crystal & symmetry & functional & result \\
\hline
palladium boride Pd3B & #62 & DFT (r2SCAN) & single-axis rms displacement u_rms (Pd, 298 K) 0.076 angstrom; single-axis rms displacement u_rms (B, 298 K) 0.095 angstrom \\
ZrGeTe4 & Cmc21 & r2SCAN+rVV10 & single-axis rms displacement u_rms (Zr, 298 K) 0.091 angstrom; single-axis rms displacement u_rms (Ge, 298 K) 0.103 angstrom; single-axis rms displacement u_rms (Te, 298 K) 0.107 angstrom \\
pyrochlore O7Sn2Tb2 & - & DFT (r2SCAN) & single-axis rms displacement u_rms (Tb, 298 K) 0.073 angstrom; single-axis rms displacement u_rms (Sn, 298 K) 0.052 angstrom; single-axis rms displacement u_rms (O, 298 K) 0.074 angstrom \\
2H-AgFeO2 & - & r2SCAN+U & single-axis rms displacement u_rms (Ag, 298 K) 0.095 angstrom; single-axis rms displacement u_rms (Fe, 298 K) 0.073 angstrom; single-axis rms displacement u_rms (O, 298 K) 0.077 angstrom \\